DFT results

Task: estimate the r²SCAN result for an In atom (bonded to 4 O and 1 H; to 5 O without the defect; 2.32 Å from the defect) at an O vacancy holding two H (charge +2; as one H on metal and a hydroxyl; the missing O was bonded to 4 In; nearest metals In at 2.3 Å, In at 2.3 Å, In at 2.3 Å, In at 2.6 Å and Ga at 3.6 Å) in a-InGaZnO4 at a low density of 5.53 g/cm³ (remark: not checked against measurements; a learned potential made the glass; without the cell's charged background, about 0.2 eV higher per unit of positive charge; with the core hole its sign may differ).
Answer: In 1s BE shift (initial state only) vs. mean In BE of the defect-free film 0.52 eV and initial-state In 1s core-level shift (CLS) from the same atom's binding energy in the pristine structure 0.72 eV